{"compound": "YAsO", "space_group": "Imm2", "method": "r²SCAN", "formation energy [eV per atom]": -2.56}
{"compound": "Ag-Pd compound AgPd7", "space_group": "C2/m", "method": "PET-MAD-S 1.6 (machine-learned potential)", "formation energy [eV per atom]": 0.00}
{"compound": "Nb2Pd2Pt", "space_group": "Cmcm", "method": "MS-B86bl", "remark": "doubtful: it includes the strain energy of another functional's geometry", "formation energy [eV per atom]": -0.45}
{"compound": "HfZr3S6Se2", "space_group": "P2/m", "method": "r2SCAN+rVV10", "formation energy [eV per atom]": -1.80}
{"compound": "Nb-Co-Al compound NbCo2Al3", "space_group": "P4/mmm", "method": "SevenNet-l3i5 (machine-learned potential)", "formation energy [eV per atom]": -0.53}
{"compound": "V-Fe-Ga compound V4Fe5Ga", "space_group": "P4/mmm", "method": "MS-PBEl", "remark": "doubtful: it includes the strain energy of another functional's geometry", "formation energy [eV per atom]": -0.20}
{"compound": "Ca-La-Ag-Au compound CaLa2Ag3Au3", "space_group": "P-62m", "method": "PET-OMat-S (machine-learned potential)", "formation energy [eV per atom]": -0.57}
{"compound": "Co-Au compound CoAu5", "space_group": "P4/mmm", "method": "PBEsol", "formation energy [eV per atom]": 0.10}
{"compound": "Ni3CuAl2", "space_group": "P4/mmm", "method": "MS-B86bl", "remark": "doubtful: it includes the strain energy of another functional's geometry", "formation energy [eV per atom]": -0.47}
{"compound": "Zr2Ir2AlGa3", "space_group": "Cm", "method": "PBEsol", "formation energy [eV per atom]": -0.73}
{"compound": "Nb-W-Mo compound NbW3Mo8", "space_group": "Cmmm", "method": "r²SCAN", "formation energy [eV per atom]": -0.03}
{"compound": "Mn2ReCdGe2 (manganese rhenium cadmium germanide)", "space_group": "Cccm", "method": "optB86b-vdW", "remark": "doubtful: it includes the strain energy of another functional's geometry", "formation energy [eV per atom]": 0.23}
{"compound": "La5Lu3Si8O28", "space_group": "P1", "method": "SevenNet-0 (machine-learned potential)", "formation energy [eV per atom]": -3.23}
{"compound": "Pd-In compound Pd7In3", "space_group": "C2/m", "method": "LDA", "remark": "doubtful: it includes the strain energy of another functional's geometry", "formation energy [eV per atom]": -0.50}
{"compound": "Co-Cu-Al compound CoCuAl2", "space_group": "Fm-3m", "method": "r2SCAN+rVV10", "formation energy [eV per atom]": -0.33}
{"compound": "Cs2KIrH6 (cesium potassium iridium hydride)", "space_group": "Fm-3m", "method": "LDA", "remark": "doubtful: it includes the strain energy of another functional's geometry", "formation energy [eV per atom]": -0.49}